Calculated properties

* HfZrZnN (space group C2/m), 2/2 superlattice: HSE06 hybrid DFT DOS within ~0.4 eV of EF 0.330 states/eV per atom
* WRh₂ (space group Cmcm): r2SCAN meta-GGA DOS within ~0.4 eV of EF 0.690 states/eV per atom
* Zr6Al2BC (space group Fm-3m), 1 + 1 superlattice: TPSS (remark: doubtful: the average over energy may be far from the value at the Fermi level itself, and can even change the other way) DOS within ~0.4 eV of EF 0.487 states/eV per atom
* indium (space group R3̄m): SCAN+rVV10 DOS within ~0.4 eV of EF 0.382 states/eV per atom
* L21 MnCo₂Si: PBEsol+SOC DOS within ~0.4 eV of EF 0.390 states/eV per atom, largest single-site spin moment (m_max) 2.934 μB, largest orbital moment magnitude on any atom 0.027 μB; vs lab value: ordered moment = 3.57 μB (Heusler, for Mn)
* La₂CuAuIn₂Ga₄ (space group Pmm2), 1/1 superlattice: r2SCAN meta-GGA DOS within ~0.4 eV of EF 0.294 states/eV per atom
* Mo₂NiPt (space group Pmm2), 3/3 superlattice: DFT (PBEsol) DOS within ~0.4 eV of EF 0.759 states/eV per atom
* SrCaPt₄Sb₄ (space group P4/nmm), 2/2 superlattice: DFT (PBEsol) DOS within ~0.4 eV of EF 0.462 states/eV per atom
* Ba₂SnPbO₆ (space group P4/mmm), 1/1 superlattice: DFT-LDA DOS within ~0.4 eV of EF 0.348 states/eV per atom
* MgZnSi (space group P4₂/mmc), 1/1 superlattice: LDA (VWN) DOS within ~0.4 eV of EF 0.200 states/eV per atom
* YCu₃P₂ (space group P3̄m1): r2SCAN meta-GGA DOS within ~0.4 eV of EF 0.083 states/eV per atom
* Sr₃Pb₃Sn₂O₂ (space group R3̄m), 1/1 superlattice: r²SCAN+rVV10 DOS within ~0.4 eV of EF 0.264 states/eV per atom